1. Na6SnWO8 (space group P2), +2.4% biaxial strain in the (001) plane: PBE0@PBE calculated direct band gap 5.021 eV
2. In2AlGaP4 (space group #156): HSE06@PBE calculated direct band gap 1.710 eV